{"formula": "clean (111) surface of copper", "case": "reaction HfCp(NMe2)3 → C11H22HfN3* + H* (by C-H scission; HfCp(NMe2)3 = (cyclopentadienyl)tris(dimethylamido)hafnium) at a full inhibitor layer of (dimethylamino)dimethyl(octyl)silane (bound by SiMe2(nOct)(NMe2) → SiC12H28N* + ½ H2; 1.3 per nm²), 1.48 nm² slab cell, gas phase at 10 Pa", "xc": "transition-state theory on rev-vdW-DF2//r2SCAN+rVV10", "remark": "not checked against measurements; a product has no bond to the surface, and might desorb; the inhibitors move aside, over an unknown barrier; with estimated vibrations", "log10(k_−1/s⁻¹) for the reverse step at 250 °C": 10.3}
{"formula": "Si(100)-(2×1), with one OH and one H on each dimer, and every OH on the same side of the row", "case": "reaction O-H* + MoCl5 → O-MoCl4* + HCl at a full inhibitor layer of (dimethylamino)trimethylsilane (bound by SiMe3(NMe2) + H* → SiC3H9* + C2H7N; 3.4 per nm²), less one molecule per cell,, 1.18 nm² cell, gas at 10 Pa", "xc": "transition-state theory on r2SCAN+rVV10", "remark": "not checked against measurements; its electronic state is in doubt; with estimated vibrations", "log10(k_−1/s⁻¹) for the reverse step at 400 °C": 3.2, "log10 of the reactive sticking coefficient at 400 °C": -7.5}
{"formula": "β-Si3N4(0001) with 6.0 OH and 6.0 NH per nm², carrying the product of O-H* + Mo(NtBu)2(NMe2)2 → O-Mo(NtBu)2(NMe2)* + HNMe2", "case": "reaction Mo(NtBu)2(NMe2)* + H2 → MoH(NtBu)2* + HNMe2, 1.50 nm² cell, gas at 10 Pa", "xc": "transition-state theory on optB88-vdW//r2SCAN+rVV10", "remark": "not checked against measurements; the precursor's own reaction is doubtful; the reference surface relaxed to a lower form; the slab has a lower form", "log10(k_−1/s⁻¹) for the reverse step at 250 °C": 1.2, "Arrhenius activation energy for desorption of the gaseous product at 250 °C [eV]": 0.92, "lg(k_des/s⁻¹) for gaseous product desorption, T = 250 °C": 8.8, "log10 of the reactive sticking coefficient at 250 °C": -17.0}
{"formula": "bare C54-TiSi2(001) slab", "case": "reaction Hf(NMe2)4 → C8H23HfN4* + H* (by C-H scission; Hf(NMe2)4 = tetrakis(dimethylamido)hafnium) at a full inhibitor layer of butanethiol (bound by BuSH → C4H9S* + H*; 5.1 per nm²), 1.57 nm² slab cell, gas phase at 10 Pa", "xc": "transition-state theory on rev-vdW-DF2//r2SCAN+rVV10", "remark": "not checked against measurements; a higher saddle may lie on the way; a product has no bond to the surface, and might desorb; an unconfirmed saddle; the slab has a lower form; with estimated vibrations", "log10(k_−1/s⁻¹) for the reverse step at 250 °C": -0.3}
{"formula": "amorphous HfO2 film surface with an areal OH density of 6.7/nm²", "case": "reaction Hf(NEtMe)4 → HfC12H32N4(H)* (in which the surface's O-H bond parts, with what it took from the surface in brackets; Hf(NEtMe)4 = tetrakis(ethylmethylamido)hafnium) at a full inhibitor layer of butylphosphonic acid (bound by BuPO3H2 + OH* → PC4H10O3* + H2O; 3.3 per nm²), less one molecule per cell,, 1.19 nm² slab cell, gas phase at 10 Pa", "xc": "transition-state theory on r2SCAN+rVV10", "remark": "not checked against measurements; from a constrained structure, not a true saddle; one patch of a glass that a learned potential made; with estimated vibrations", "log10(k_−1/s⁻¹) for the reverse step at 250 °C": 6.8}
{"formula": "disordered RuO2 layer on Ru(0001), with 3.8 OH per nm² (a model of ruthenium's native oxide)", "case": "reaction CoCp2 → C10H9Co* + H* (by C-H scission, and then H2O leaves to the gas, taking the surface's OH with it; CoCp2 = bis(cyclopentadienyl)cobalt), 1.57 nm² cell, gas at 10 Pa", "xc": "transition-state theory on rev-vdW-DF2//r2SCAN+rVV10", "remark": "this method missed its lab check on sticking probabilities; its electronic state is in doubt; one patch of a glass that a learned potential made", "log10(k_−1/s⁻¹) for the reverse step at 250 °C": 10.4, "log10 of the reactive sticking coefficient at 250 °C": -0.1}
{"formula": "bare Mo(110)", "case": "reaction C4H9S* → C4H9* + S* at a full inhibitor layer of butanethiol (bound by BuSH → C4H9S* + ½ H2; 5.9 per nm²), 1.54 nm² cell", "xc": "transition-state theory on rev-vdW-DF2//r2SCAN+rVV10", "remark": "r2SCAN+rVV10 missed its lab check on layers' densities and losses; a structure isn't fully relaxed; the products may lie far above their lowest places; with estimated vibrations", "log10(k_−1/s⁻¹) for the reverse step at 250 °C": 3.4}
{"formula": "adsorbate-free (010) face of NiSi (Miller indices referred to the Pnma cell with b shortest)", "case": "reaction RuCp2 → C10H9Ru* + H* (by C-H scission; RuCp2 = bis(cyclopentadienyl)ruthenium), 1.13 nm² slab cell, gas phase at 10 Pa", "xc": "transition-state theory on r2SCAN+rVV10", "remark": "this method missed its lab check on sticking probabilities; a higher saddle may lie on the way; crowded by its periodic images; the slab has a lower form; with estimated vibrations", "log10(k_−1/s⁻¹) for the reverse step at 250 °C": 3.9, "log10 of the reactive sticking coefficient at 250 °C": 0.0}
{"formula": "clean (100)-oriented TiN surface", "case": "reaction [C2H5S]* + Ru(tmm)(CO)3 → [C2H5S]Ru(tmm)(CO)2* + CO (Ru(tmm)(CO)3 = tricarbonyl(trimethylenemethane)ruthenium) at a full inhibitor layer of diethyl disulfide (bound by Et2S2 → 2 C2H5S*; 2.8 per nm²), less one molecule per cell,, 1.78 nm² slab cell, gas phase at 10 Pa", "xc": "transition-state theory on optB88-vdW//r2SCAN+rVV10", "remark": "not checked against measurements; a higher saddle may lie on the way; from a constrained structure, not a true saddle; other bonds change too; with estimated vibrations", "log10(k_−1/s⁻¹) for the reverse step at 250 °C": -3.1}
{"formula": "clean (110) surface of tungsten", "case": "reaction Hf(MeCp)2Me2 → C14H19Hf* + H* (by C-H scission; Hf(MeCp)2Me2 = dimethylbis(methylcyclopentadienyl)hafnium) at a full inhibitor layer of acetic acid (bound by AcOH → C2H3O2* + ½ H2; 7.4 per nm²), less one molecule per cell,, 1.48 nm² slab cell, gas phase at 10 Pa", "xc": "transition-state theory on r2SCAN+rVV10", "remark": "not checked against measurements; a product has no bond to the surface, and might desorb; with estimated vibrations", "log10(k_−1/s⁻¹) for the reverse step at 250 °C": -1.1}
{"formula": "native oxide of molybdenum, modeled as amorphous MoO3 with 4.1 OH per nm²", "case": "reaction O-H* + HfCl4 → O-HfCl3* + HCl at a full inhibitor layer of pyridine (bound by pyridine → C5H4N* + H*; 2.0 per nm²), 1.46 nm² slab cell, gas phase at 10 Pa", "xc": "transition-state theory on optB88-vdW//r2SCAN+rVV10", "remark": "not checked against measurements; a structure isn't fully relaxed; from a constrained structure, not a true saddle; its electronic state is in doubt; one patch of a glass that a learned potential made; with estimated vibrations", "log10(k_−1/s⁻¹) for the reverse step at 250 °C": 9.6}
{"formula": "amorphous WO3 with 4.1 OH per nm² (a model of tungsten's native oxide), carrying the product of O-H* + MoCp2H2 → O-MoH2(C5H5)* + CpH", "case": "reaction MoH2(C5H5)* + H2 → MoH3(C5H5)* + H* (with that H on an atom that held the fragment), 1.46 nm² slab cell, gas phase at 10 Pa", "xc": "transition-state theory on r2SCAN+rVV10", "remark": "not checked against measurements; a higher saddle may lie on the way; an unconfirmed saddle; its electronic state is in doubt; one patch of a glass that a learned potential made", "log10(k_−1/s⁻¹) for the reverse step at 250 °C": 3.5}
{"formula": "bare Ru(0001)", "case": "reaction [C6H9]* + RuO4 → [C6H9]O2RuO2* at a full inhibitor layer of 1-hexyne (bound by BuCCH → C6H9* + ½ H2; 6.3 per nm²), less one molecule per cell,, 1.57 nm² cell, gas at 10 Pa", "xc": "transition-state theory on optB88-vdW//r2SCAN+rVV10", "remark": "not checked against measurements; from a constrained structure, not a true saddle; the rate leaves out the wait in a deeper state, so may be far too fast; the top may be a constrained point on the way into the layer; with estimated vibrations", "log10(k_−1/s⁻¹) for the reverse step at 250 °C": -1.8, "log10 of the reactive sticking coefficient at 250 °C": 0.0}
{"formula": "methylated a-SiO2 (SiOCH model) with 2.8 Si-CH3 and 1.4 OH per nm²", "case": "reaction O-H* + SiH(NMe2)3 → O-SiH(NMe2)2* + HNMe2 (SiH(NMe2)3 = tris(dimethylamino)silane), 1.45 nm² slab cell, gas phase at 10 Pa", "xc": "transition-state theory on HSE06-D3(BJ)//r2SCAN+rVV10", "remark": "r2SCAN+rVV10 missed its lab check on sticking probabilities; one patch of a glass that a learned potential made; the slab may have a lower form", "log10(k_−1/s⁻¹) for the reverse step at 250 °C": 0.0}
{"formula": "amorphous Ta2O5 with 4.7 OH per nm², carrying the product of O-H* + MoO2Br2 → O-MoO2Br* + HBr", "case": "reaction MoO2Br* + H2 → MoHO2* + HBr, 1.27 nm² cell, gas at 10 Pa", "xc": "transition-state theory on rev-vdW-DF2//r2SCAN+rVV10", "remark": "not checked against measurements; one patch of a glass that a learned potential made; the precursor's own reaction is doubtful; the slab has a lower form", "log10(k_−1/s⁻¹) for the reverse step at 250 °C": 9.7, "Arrhenius activation energy for desorption of the gaseous product at 250 °C [eV]": 0.22, "lg(k_des/s⁻¹) for gaseous product desorption, T = 250 °C": 12.6, "log10 of the reactive sticking coefficient at 250 °C": -16.8}
{"formula": "AlN(0001), with NH2 on three in four of the top Al atoms and NH3 on the rest, carrying the product of N-H* + Mo(NMe2)4 → N-Mo(NMe2)3* + HNMe2", "case": "reaction Mo(NMe2)3* + H2 → MoH(NMe2)2* + HNMe2, 1.00 nm² slab cell, gas phase at 10 Pa", "xc": "transition-state theory on rev-vdW-DF2//r2SCAN+rVV10", "remark": "not checked against measurements; the polar slab has an unscreened field; the precursor's own reaction is doubtful; the reference surface relaxed to a lower form", "log10(k_−1/s⁻¹) for the reverse step at 250 °C": 9.5}
{"formula": "hexagonal La2O3(0001) surface with a hydroxyl density of 10.0 OH/nm²", "case": "reaction MoF6 → MoF5* + F*, 1.20 nm² slab cell, gas phase at 10 Pa", "xc": "transition-state theory on rev-vdW-DF2//r2SCAN+rVV10", "remark": "this method missed its lab check on sticking probabilities; other bonds change too; the slab has a lower form; the surface has many forms, and lower ones may exist", "log10(k_−1/s⁻¹) for the reverse step at 250 °C": 4.8}
{"formula": "clean (110)-oriented NiAl surface", "case": "reaction MoO2Cl2 → MoO2Cl* + Cl* at a full inhibitor layer of butanethiol (bound by BuSH → C4H9S* + ½ H2; 6.5 per nm²), 0.92 nm² slab cell, gas phase at 10 Pa", "xc": "transition-state theory on r2SCAN+rVV10", "remark": "not checked against measurements; a product has no bond to the surface, and might desorb; an inhibitor lifts off the surface, over an unknown barrier; from a constrained structure, not a true saddle; includes a rearrangement of the surface; the inhibitors move aside, over an unknown barrier; the top may be a constrained point on the way into the layer; with estimated vibrations", "log10(k_−1/s⁻¹) for the reverse step at 400 °C": 3.4}
{"formula": "Co native oxide surface model: wurtzite CoO(0001), 5.7 OH/nm², all bridging", "case": "reaction MoCl5 → MoCl4* + Cl* at a full inhibitor layer of 3-hexyne (bound by hexyne + H* → C6H11*; 2.8 per nm²), less one molecule per cell,, 1.40 nm² slab cell, gas phase at 10 Pa", "xc": "transition-state theory on rev-vdW-DF2//r2SCAN+rVV10", "remark": "not checked against measurements; a surface atom is drawn up, over an unknown barrier; this method nearly closes the oxide's gap; with estimated vibrations", "log10(k_−1/s⁻¹) for the reverse step at 400 °C": 9.3}
{"formula": "amorphous Al2O3 (7.2 OH per nm²) after chemisorption of (ethylcyclopentadienyl)(dimethylpentadienyl)ruthenium as O-Ru(EtCp)* at O-H* sites with release of Hdmpd", "case": "reaction Ru(EtCp)* + H2 → RuH(EtCp)* + H* (with that H on an atom that held the fragment), 1.11 nm² slab cell, gas phase at 10 Pa", "xc": "transition-state theory on HSE06-D3(BJ)//r2SCAN+rVV10", "remark": "not checked against measurements; one patch of a glass that a learned potential made; the slab has a lower form", "log10(k_−1/s⁻¹) for the reverse step at 250 °C": 7.5}
{"formula": "clean (111) surface of rhodium", "case": "reaction Ru(EtCp)2 → C14H17Ru* + H* (by C-H scission; Ru(EtCp)2 = bis(ethylcyclopentadienyl)ruthenium) at a full inhibitor layer of aniline (bound by aniline → C6H6N* + ½ H2; 3.0 per nm²), 0.99 nm² slab cell, gas phase at 10 Pa", "xc": "transition-state theory on optB88-vdW//r2SCAN+rVV10", "remark": "not checked against measurements; its electronic state is in doubt; r2SCAN+rVV10's magnetism here may be an artefact; with estimated vibrations", "log10(k_−1/s⁻¹) for the reverse step at 250 °C": 11.2, "log10 of the reactive sticking coefficient at 250 °C": -8.9}
{"formula": "hydroxylated monoclinic ZrO2(-111), with 4.5 bridging OH per nm²", "case": "reaction [C2H5O]* + MoCl5 → Cl* + [C2H5O]MoCl4 at a full inhibitor layer of ethanol (bound by EtOH + OH* → C2H5O* + H2O; 4.5 per nm²), 1.33 nm² cell, gas at 10 Pa", "xc": "transition-state theory on HSE06-D3(BJ)//r2SCAN+rVV10", "remark": "not checked against measurements; from a constrained structure, not a true saddle; in the adsorbed product the ligand only bridges to the surface; the top may be a constrained point on the way into the layer; with estimated vibrations", "log10(k_−1/s⁻¹) for the reverse step at 400 °C": 0.0}
{"formula": "Si0.5Ge0.5(100), with OH on each dimer's Si and H on its Ge, on alternate sides of the row", "case": "reaction MoF6 → MoF6* (in which the surface's Si-Ge bond parts), 1.22 nm² cell, gas at 10 Pa", "xc": "transition-state theory on optB88-vdW//r2SCAN+rVV10", "remark": "r2SCAN+rVV10 missed its lab check on sticking probabilities; a spin crossing wasn't calculated; its electronic state is in doubt; one random arrangement of the alloy; other bonds change too; the path was followed in a higher electronic state; with estimated vibrations", "log10(k_−1/s⁻¹) for the reverse step at 250 °C": -0.9}
{"formula": "GaN(0001) with three OH and one H2O per four surface Ga atoms", "case": "reaction O-H* + Ru(tmm)(CO)3 → O-Ru(CO)3(tmm·H)* (Ru(tmm)(CO)3 = tricarbonyl(trimethylenemethane)ruthenium), 1.05 nm² slab cell, gas phase at 10 Pa", "xc": "transition-state theory on ωB97M-V//r2SCAN+rVV10", "remark": "r2SCAN+rVV10 missed its lab check on sticking probabilities; includes a surface proton's move; other bonds change too; the polar slab has an unscreened field; the slab has a lower form; with estimated vibrations", "log10(k_−1/s⁻¹) for the reverse step at 250 °C": 4.8}
{"formula": "θ-TaN(0001) with a complete NH layer occupying the sites of the next N layer", "case": "reaction N-H* + MoF6 → N-MoF5* + HF, 0.89 nm² slab cell, gas phase at 10 Pa", "xc": "transition-state theory on optB88-vdW//r2SCAN+rVV10", "remark": "r2SCAN+rVV10 missed its lab check on sticking probabilities; its electronic state is in doubt", "log10(k_−1/s⁻¹) for the reverse step at 250 °C": 0.9, "log10 of the reactive sticking coefficient at 250 °C": -5.9}